Simulation summary

formula  space group  case  experimental value  functional  calculated band gap [eV]
LaLuV2O8  I-4m2  -  -  r2SCAN+D3(BJ)-ATM  3.35
BaSrCdF$_{6}$  Imm2  -  -  r2SCAN+SOC  5.48
cubic zirconium trialuminide  -  on the lattice of ZrPt3  unstrained ZrAl3 (tetragonal, I4/mmm): band gap 0 eV (a metal, no gap)  DFT-HSE06  0.00
SrGa2H6  R3m  on the lattice of RaGa2H6  -  GAM  1.99
Ba$_{2}$HgGe  Fm-3m  on the lattice of Sr2HgGe  -  DFT-PBEsol  0.00
TiAuZn  P4mm  -  -  AM05  0.00
Co$_{3}$InAl$_{2}$  P4/mmm  -  -  r2SCAN-L  0.00
CsLiI$_{2}$  P4/nmm  +3% uniaxial strain along [001], other dimensions held  -  DFT-HSE06  4.53
VPtGa  P-62m  -  -  DFT-HSE06  0.00
IrRhZnAl  F-43m  -2.4% biaxial strain in the (110) plane  -  optB88-vdW  0.00
Co2AlGa2  P-3m1  -  -  DFT-HSE06  0.00
Sc$_{3}$Pd$_{2}$Al$_{3}$Si  P-62m  -  -  DFT-r2SCAN  0.00
zirconium ditelluride  P6$_{3}$mc  on the lattice of TiTe2  -  HSE06+D3(BJ)  0.00
WFe4  Fmmm  -  -  r2SCAN+rVV10  0.00
Ir5Cu  P4/mmm  -  -  DFT-r2SCAN  0.00
KHO  Cmc2$_{1}$  -  -  MVS  5.02